Computed values

Formula; System; Method; Remark; Result
additional O atom in a-Ti60Ni40; mean across simulation boxes, uncorrected for zero-point motion; RPBE on rescaled r2SCAN geometries; "not checked against measurements; for H in metallic glasses such barriers are mostly above the measured ones; a learned potential made the glass"; "E_a,perm (per atom, vs. triplet O2 gas) -3.01 eV; activation energy for diffusion 1.94 eV"
additional H atom in a-Cu60Zr40; one cell, highest-energy saddle of the lowest-barrier percolating path, nearby atoms: Cu 1.70 Å, Zr 2.01 Å, Zr 2.06 Å, ZPE omitted; RPBE on rescaled r2SCAN geometries; "the same calculation in r2SCAN missed its lab check on diffusion barriers; for H in metallic glasses such barriers are mostly above the measured ones; a learned potential made the glass"; "permeation activation energy (per atom, referenced to gas-phase H2) 0.00 eV; activation energy for diffusion 0.65 eV"